compound & functional & remark & d(Zr–Cl) at the transition state for the bond being cleaved [Å] & imaginary frequency of the transition state (magnitude, rigid slab) [cm⁻¹] & total net Bader charge of the adsorbed species in the TS geometry [e] & ZPE(TS) − ZPE(reactant state) [eV] \\
\hline
the reaction ZrCp2Cl* → ZrCp2* + Cl* on Al-terminated D023-ZrAl3(110) & rev-vdW-DF2 & the barrier may be far too high, as the path may not begin at the reactant's lowest pose & 3.62 & 69 & -0.64 & -0.04 \\